At the PBEsol on HSE06 geometries level, Fe substituting for Sn (Fe_Sn) in rutile stannic oxide (space group P4₂/mnm, no. 136) (charge 0, spin 2, about D2h symmetry, nucleus: Sn with 6 O at 2.05 to 2.11 Å, 3.16 Å from the atom with the most spin, mean of 2 alike) (remark: the isotropic part lacks core polarization) shows an isotropic component of the tin-119 hyperfine tensor of -58.7 MHz and an A_dip(¹¹⁹Sn) (A∥ = A_iso + 2A_dip) of -3.10 MHz.